Simulation summary

MoWS4 (space group P-6m2), +1% biaxial strain in the (0001) plane | optB88-vdW | lowest optical phonon at the zone centre (negative if imaginary): 28.41 cm⁻¹
MgHgSe2 (space group P3m1), -1.5% [1-100] uniaxial strain | PBEsol | lowest optical phonon at the zone centre (negative if imaginary): 30.65 cm⁻¹
InGaN2 (space group P-4m2) | vdW-DF2 | lowest optical phonon at the zone centre (negative if imaginary): 133.5 cm⁻¹
beta-MgCl2, (0001) biaxial strain, ε = +0.5% | PET-OMat-S+D3(BJ) (machine-learned potential) | lowest optical phonon at the zone centre (negative if imaginary): 159.2 cm⁻¹
In2AsSb (space group P-4m2) | PBE | lowest optical phonon at the zone centre (negative if imaginary): 44.24 cm⁻¹
ScAl3O6 (space group R3) | SevenNet-0 (machine-learned potential) | lowest optical phonon at the zone centre (negative if imaginary): 234.8 cm⁻¹
B20 CoSi, (111) biaxial strain, ε = +2.4% | r²SCAN | lowest optical phonon at the zone centre (negative if imaginary): 184.7 cm⁻¹
CdZnO2 (space group P3m1), (0001) biaxial strain, ε = -1% | PBE | lowest optical phonon at the zone centre (negative if imaginary): 64.32 cm⁻¹
BaSc2ZrO6 (space group I-42m) | rigid-ion Morse (force field) | lowest optical phonon at the zone centre (negative if imaginary): -216.2 cm⁻¹
Hg2CdSeTe2 (space group I-4m2) | Stillinger-Weber (force field) | lowest optical phonon at the zone centre (negative if imaginary): 50.53 cm⁻¹
HfSnO4 (space group P-4m2) | PBEsol | lowest optical phonon at the zone centre (negative if imaginary): 37.40 cm⁻¹ | mean electronic relative permittivity: 5.251 | long-wavelength refractive index (mean over directions): 2.292 | birefringence (extraordinary less ordinary index): -0.064
GaIn3Sb4 (space group Amm2) | PBEsol | lowest optical phonon at the zone centre (negative if imaginary): 31.27 cm⁻¹